DFT results

Nd4CuMn3P3O4Te (P4/nmm) by r2SCAN meta-GGA => atomic volume 18.1 Å³ per atom